Calculated properties

| compound | symmetry | system | theory | remark | substitution energy [eV] |
|---|---|---|---|---|---|
| BaZn2Ga6 | P4/mmm | Ge(Ga) (10-fold site), 1 of 24 replaced | SOGGA | doubtful: it includes the strain energy of another functional's geometry | 0.26 |